[r²SCAN] WRu3 (111) (Pm-3m), top layer WRu3, then WRu3: W surface-atom displacement along the outward normal, referenced to the slab center = -0.15 angstrom, Ru surface-atom displacement along the outward normal, referenced to the slab center = -0.07 angstrom
[r2SCAN+rVV10] NaPrTe2 (100) (Fd-3m), top layer NaPrTe2, then NaPrTe2: Pr surface-atom displacement along the outward normal, referenced to the slab center = -0.20 angstrom, Na surface-atom displacement along the outward normal, referenced to the slab center = -0.03 angstrom
[r²SCAN] LaRh3Si2 (P6/mmm), (11-21) surface, ending in half a plane of Rh over LaRh2Si2: Rh surface-atom displacement along the outward normal, referenced to the slab center = -0.44 angstrom
[r2SCAN+rVV10] C8H10K2N2Zn (11-1) (C2/c), top layer H, then a half-occupied layer of H, H and C: H surface-atom displacement along the outward normal, referenced to the slab center = 0.01 angstrom
[r²SCAN] silver zinc phosphate (021) (P21/c), top layer ZnO, then AgO2: Zn surface-atom displacement along the outward normal, referenced to the slab center = -0.41 angstrom, O surface-atom displacement along the outward normal, referenced to the slab center = -0.02 angstrom
[r2SCAN+rVV10] Ag2HgGeSe4 (001) (I-42m), top layer a half-occupied layer of Ag, then 2 Se: Ag surface-atom displacement along the outward normal, referenced to the slab center = -1.29 angstrom
[r²SCAN] walstromite (BaCa2Si3O9), (010) slab, top layer O (out of SiO), then BaO, Si (out of SiO) and O: O surface-atom displacement along the outward normal, referenced to the slab center = -0.11 angstrom
[r²SCAN] La2BiO2 (101) (I4/mmm), top layer a half-occupied layer of Bi, then O: Bi surface-atom displacement along the outward normal, referenced to the slab center = -0.69 angstrom
[r²SCAN] V2O5 (C2/m), (001) surface, ending in O over V: O surface-atom displacement along the outward normal, referenced to the slab center = -0.02 angstrom
[r²SCAN] Ba3V4O13 (100) (C2/c), top layer Ba, then 2 O: Ba surface-atom displacement along the outward normal, referenced to the slab center = -0.34 angstrom
[r2SCAN+rVV10] RbPSe6 (010) (Pca21), top layer Se, then Se and 2 Se: Se surface-atom displacement along the outward normal, referenced to the slab center = -0.07 angstrom
[r²SCAN] C15 YFe2 (111) (Fd-3m), top layer a half-occupied layer of Fe, then Y: Fe surface-atom displacement along the outward normal, referenced to the slab center = -0.31 angstrom
[r²SCAN] trinickel phosphide (110) (I-4), top layer 2 Ni, then NiP: Ni surface-atom displacement along the outward normal, referenced to the slab center = -0.22 angstrom
[r²SCAN] 211 MAX phase Nb2AlC (10-10), top layer a half-occupied layer of C, then Nb2Al: C surface-atom displacement along the outward normal, referenced to the slab center = -0.14 angstrom
[r2SCAN+rVV10] germanium diphosphide (010) (Pbam), top layer P, then P and P: P surface-atom displacement along the outward normal, referenced to the slab center = -0.06 angstrom
[r²SCAN] Mg5Zn2 (C2/c), (001) surface, ending in Mg over Zn: Mg surface-atom displacement along the outward normal, referenced to the slab center = -0.52 angstrom